According to r2SCAN+U, Li4Fe2WTeO12 (P1) has a convex hull distance ΔE_hull of 105 meV atom⁻¹ and a density of 5.48 g/cm^3.

According to r2SCAN meta-GGA, LaNiRhSnP (P4/nmm) has a P 3p partial density of states at the Fermi level per eV per P atom of 0.41.